Simulation summary

* monoclinic hafnium dioxide in P2₁/c, (W_Hf–Hᵢ) defect complex, charge -1, spin 1, about C1 symmetry, nucleus: O with 2 Hf at 2.04 to 2.06 Å and 1 W at 2.18 Å, 2.18 Å from the atom with the most spin: HSE a_iso(¹⁷O) -3.11 MHz, uniaxial hyperfine constant b of the oxygen-17 nucleus (A∥ = a + 2b) -1.39 MHz, net spin within the atom's Voronoi cell 0.031 electrons, atomic s spin population ρs (PAW sphere) 0.001 electrons, site-projected net spin of p character (PAW sphere) 0.005 electrons